We ran PBEsol on HSE06 geometries on the Zr–vacancy complex (ZrAl–VN) in AlN (charge 0, spin 1, about Cs symmetry, nucleus: N with 4 Al at 1.90 to 1.94 Å and 1 Zr at 2.86 Å, 2.86 Å from the atom with the most spin) and found that its isotropic ¹⁴N hyperfine coupling a is 7.34 MHz, its axial ¹⁴N hyperfine coupling b (A∥ = a + 2b) is 0.81 MHz, its quadrupole coupling eQVzz/h of ¹⁴N is 0.69 MHz and its net spin on the atom (in its Voronoi cell) is 0.054 electrons.

When the Mn–Zn complex (MnGa–ZnGa) in GaN (charge 0, spin 3/2, about Cs symmetry, nucleus: N with 1 Mn at 1.81 Å, 2 Ga at 1.97 Å and 1 Zn at 2.13 Å, 1.81 Å from the atom with the most spin) is calculated with PBEsol on HSE06 geometries, the isotropic ¹⁴N hyperfine coupling a is -2.30 MHz, the axial ¹⁴N hyperfine coupling b (A∥ = a + 2b) is -1.25 MHz, the quadrupole coupling eQVzz/h of ¹⁴N is 0.81 MHz and the net spin on the atom (in its Voronoi cell) is -0.007 electrons.

When substitutional Si on the B site (SiB) in zinc-blende BN (charge 0, spin 1/2, about C3v symmetry, nucleus: N with 3 B at 1.58 Å and 1 Si at 1.69 Å, 1.69 Å from the atom with the most spin) is calculated with HSE06 hybrid DFT (remark: this charge is never the stable one; the cell is far too small for this state), the isotropic ¹⁴N hyperfine coupling a is 25.0 MHz, the axial ¹⁴N hyperfine coupling b (A∥ = a + 2b) is 0.06 MHz, the quadrupole coupling eQVzz/h of ¹⁴N is -0.65 MHz, the field-gradient asymmetry η is 0.00, the net spin on the atom (in its Voronoi cell) is 0.008 electrons and the net s spin on the atom (in its PAW sphere) is 0.007 electrons.

When the Si–Ti complex (SiN–TiSi) in beta-Si₃N₄ (P6₃/m) (charge +2, spin 3/2, on the N site with 3 Si at a mean 1.74 Å, about Cs symmetry, nucleus: N with 3 Si at 1.74 to 1.76 Å and 1 Ti at 2.75 Å, 2.75 Å from the atom with the most spin, mean of 2 alike) is calculated with DD-PBE0 on HSE06 geometries (remark: the ground state is unsure), the isotropic ¹⁴N hyperfine coupling a is 5.11 MHz, the axial ¹⁴N hyperfine coupling b (A∥ = a + 2b) is 0.63 MHz, the quadrupole coupling eQVzz/h of ¹⁴N is -1.79 MHz and the net spin on the atom (in its Voronoi cell) is 0.042 electrons.